At the rev-vdW-DF2 level, an ordered monolayer of the carboxylic acid C7H6O2 (R-COOH → RCOO* + ½ H2, R = phenyl) on pristine (110) facet of Mo (areal density 3.58 nm⁻², 1-molecule supercell) (remark: this kind of calculation missed its lab check; such changes were mostly too negative; a carboxylate has bent over, and binds through its carbon too) shows a change in work function on coating of -0.80 eV.